DFT results

W_2 on single-layer WSe2, most favorable stacked or standing-up configuration; r2SCAN+rVV10; shortest W-W distance within the cluster: 2.18 Å; shortest distance to a surface Se atom: 2.59 Å; net Bader charge on the cluster: 0.37 e; net Hirshfeld spin moment on the cluster: 0.8 μB; adhesion energy against the free cluster frozen in this shape (positive if bound): 1.61 eV